First-principles data

- YCu4Ga8 [No. 12], neutral Ga-site vacancy (site 3 of 4), 26-atom simulation cell: optPBE-vdW density of states within about 0.4 eV of the Fermi level 0.304 states/eV per atom